First-principles data

C4H6O2S2 in P-1 was studied in rVV10, where its energy of formation equals -0.42 eV per atom.

Hg<sub>2</sub>SO<sub>4</sub> in P2/c (-2.4% strain along [010], no Poisson relaxation) was studied in r2SCAN+D3(BJ), where its mean distance to the nearest neighbour equals 1.687 Å, its shortest distance from S to its first shell of neighbours equals 1.457 Å and its longest distance from S to its first shell of neighbours equals 1.504 Å.